r2SCAN+rVV10 predicts that CsSbTeSe (space group R3m) has a magnetization M of 0.00 Bohr magnetons per atom.

DFT (r2SCAN) gives the cesium rhodium copper phosphide Cs2Rh2Cu4P5 (space group I4/mmm) a magnetization M of 0.00 Bohr magnetons per atom.

r2SCAN+rVV10 predicts that In4SbAsP2 (space group C2) has a magnetization M of 0.00 Bohr magnetons per atom.

r2SCAN+rVV10 gives the yttrium scandium rhodium telluride YScRh2Te2 (space group Pmn2_1) a magnetization M of 0.00 Bohr magnetons per atom.

DFT (r2SCAN) predicts that Sr2HfGeO6 (space group Fm-3m) has a magnetization M of 0.00 Bohr magnetons per atom.

DFT (r2SCAN) gives Sc2SbAs (space group R-3m) a magnetization M of 0.00 Bohr magnetons per atom.

r2SCAN+rVV10 gives HgCs2SiTe4 (space group P-1) a magnetization M of 0.00 Bohr magnetons per atom.

DFT (r2SCAN) gives Ta7Pb2C6 (space group P-3m1) a magnetization M of 0.00 Bohr magnetons per atom.

DFT (r2SCAN) predicts that the indium tungsten molybdenum oxide In2W2Mo3O10 (space group P-1) has a magnetization M of 0.00 Bohr magnetons per atom.

DFT (r2SCAN) gives VHg10Tl3K6S20 (space group C2) a magnetization M of 0.00 Bohr magnetons per atom.

DFT (r2SCAN) predicts that the samarium magnesium palladium oxide Sm2MgPdO6 (space group P2_1/c) (remark: 4f moments left out) has a magnetization M of 0.00 Bohr magnetons per atom.

DFT (r2SCAN) predicts that the zirconium arsenide Zr4As5 (space group P6_3/mmc) has a magnetization M of 0.00 Bohr magnetons per atom.

r2SCAN+rVV10 gives double perovskite barium zinc tungstate a magnetization M of 0.00 Bohr magnetons per atom.

r2SCAN+rVV10 gives Zn2Si5O12 (space group C2) a magnetization M of 0.00 Bohr magnetons per atom.

r2SCAN+rVV10 gives the bismuth copper selenide BiCuSe2 (space group P-3m1) a magnetization M of 0.00 Bohr magnetons per atom.

r2SCAN+U predicts that the copper vanadium oxide Cu2V4O11 (space group C2/m) has a magnetization M of 0.00 Bohr magnetons per atom.

r2SCAN+rVV10 gives Ag2BaSiTe4 (space group I222) a magnetization M of 0.00 Bohr magnetons per atom.

DFT (r2SCAN) gives palladium dioxide (space group Pa-3) a magnetization M of 0.00 Bohr magnetons per atom.

r2SCAN+D4 gives the tantalum vanadium molybdenum selenide Ta3V3MoSe14 (space group R3) (remark: the magnetic order is undecided) a magnetization M of 0.28 Bohr magnetons per atom.

r2SCAN+rVV10 gives the Sc-Ni-Al compound ScNiAl2 (space group Cmcm) a magnetization M of 0.00 Bohr magnetons per atom.

DFT (r2SCAN) gives niobium dioxide bromide (space group P4/n) a magnetization M of 0.00 Bohr magnetons per atom.

DFT (r2SCAN) predicts that the Mo-Cu-Cd compound Mo7CuCd2 (space group C2/m) has a magnetization M of 0.00 Bohr magnetons per atom.

hybrid DFT (HSE06) predicts that the lithium calcium copper oxide LiCa3Cu12O16 (space group Fm-3) (remark: the magnetic order is undecided) has a magnetization M of 0.09 Bohr magnetons per atom.

DFT (r2SCAN) predicts that kesterite Cu2ZnGeS4 (space group I-4) has a magnetization M of 0.00 Bohr magnetons per atom.

DFT (r2SCAN) predicts that the erbium zinc silicide Er3Zn4Si4 (space group C2/m) (remark: 4f moments left out) has a magnetization M of 0.00 Bohr magnetons per atom.

DFT-PBEsol gives the Rh-Au-Hg-Cd compound Rh2Au2Hg2Cd3 (space group Cmmm) a magnetization M of 0.00 Bohr magnetons per atom.

DFT (r2SCAN) gives RbCsTe2O2F10 (space group P1) a magnetization M of 0.00 Bohr magnetons per atom.

DFT (r2SCAN) predicts that TiTaAl2 (space group Pmmn) has a magnetization M of 0.00 Bohr magnetons per atom.

r2SCAN+rVV10 predicts that lithium carbide (space group Immm) has a magnetization M of 0.00 Bohr magnetons per atom.

r2SCAN+D4 gives the lithium aluminum tantalum selenide Li6AlTa24Se49 (space group C2/m) a magnetization M of 0.00 Bohr magnetons per atom.

DFT (r2SCAN) predicts that TaHfZn3La3O12 (space group Ia-3) has a magnetization M of 0.00 Bohr magnetons per atom.

DFT (r2SCAN) gives Mg3ScN3 (space group R-3) a magnetization M of 0.00 Bohr magnetons per atom.